{"compound": "Cl-terminated Si(110)", "system": "reaction H2(g) + Cl* → H* + HCl(g) (exchange with a surface group; the two bonds swap partners) at a surface Si atom, surface cell area 1.25 nm²", "method": "transition-state theory on ωB97M-V//r²SCAN+rVV10 with a CCSD(T) cluster correction", "remark": "not checked against measurements; a higher saddle may lie on the way; includes the strain of a crowded layer", "log10 of the rate of crossing the barrier in s⁻¹ (from the gas at 1 Torr, per free site, 400 °C)": -12.0, "log10 of the rate of crossing the barrier in s⁻¹ (from the gas at 1 Torr, per free site, 600 °C)": -8.3, "log10 of the rate of crossing the barrier in s⁻¹ (from the gas at 1 Torr, per free site, 800 °C)": -6.0, "log10 of the rate of crossing the barrier in s⁻¹ (from the gas at 1 Torr, per free site, 1000 °C)": -4.4}
{"compound": "α-cristobalite SiO2(101) with 4.9 F per nm²", "system": "etch step (*O)3SiF + H(g) → (*O)2SiHF + *O• (H• breaking the Si-O back bond, from the Si side), 1.63 nm² cell", "method": "transition-state theory on RPBE//r²SCAN+rVV10", "remark": "r2SCAN+rVV10 missed its lab check on barriers; a lower path may exist; semilocal DFT tends to lower or remove radicals' barriers; the saddle may be that of another motion", "log10 of the rate of crossing the barrier in s⁻¹ (from the gas at 1 Torr, per free site, 25 °C)": -24.9, "log10 of the rate of crossing the barrier in s⁻¹ (from the gas at 1 Torr, per free site, 250 °C)": -12.1, "log10 of the rate of crossing the barrier in s⁻¹ (from the gas at 1 Torr, per free site, 600 °C)": -5.3}